Computed values

We ran r2SCAN on HSE06 geometries on W on Hf's site next to interstitial H in monoclinic HfO2 (P21/c) (charge 0, spin 1/2, about C1 symmetry, nucleus: W with 1 H at 1.64 Å and 7 O at 2.01 to 2.23 Å, part of the defect and with the most spin) (remark: transition-metal guests' couplings missed their lab check; the orbital term is left out, and may be large; the isotropic part lacks core polarization; in a test radical the isotropic part was over 25% off the all-electron value) and found that its b(¹⁸³W) (hyperfine tensor with A∥ = a + 2b) is -28.5 MHz.